First-principles data

Task: estimate the HSE06 result for a neutral B interstitial in BaRh6Ge4 (space group P-6m2) (33-atom cell).
Answer: density of states within about 0.4 eV of the Fermi level 0.270 states/eV per atom

Q: What does PBEsol give for the Cd_Al defect in Al₂RuNb (space group No. 123) (12.5% Cd)?
A: The density of states within about 0.4 eV of the Fermi level is 0.601 states/eV per atom.

Task: estimate the HSE06 result for the Co_Sb defect (site 3 of 3) in hexagonal Sb₂Te (space group No. 164) (1 in 24).
Answer: density of states within about 0.4 eV of the Fermi level 0.225 states/eV per atom

Q: What does HISS give for RhIrLaSb₂ (space group No. 129)?
A: The density of states within about 0.4 eV of the Fermi level is 0.475 states/eV per atom.

Q: What does r2SCAN give for the neutral V_Sr defect in AuPtSr₂N (space group No. 123) (30-atom cell)?
A: The density of states within about 0.4 eV of the Fermi level is 0.401 states/eV per atom.

Q: What does r2SCAN give for Pd₂La₂Ca (space group No. 127)?
A: The density of states within about 0.4 eV of the Fermi level is 0.847 states/eV per atom.

Q: What does HSE06 give for AlAuSc (space group No. 190)?
A: The density of states within about 0.4 eV of the Fermi level is 0.339 states/eV per atom.

Q: What does PBEsol give for a neutral Zn-on-Ti antisite (site 2 of 3) in Ti5MoZn4 (space group P4/mmm) (40-atom cell)?
A: The density of states within about 0.4 eV of the Fermi level is 0.839 states/eV per atom.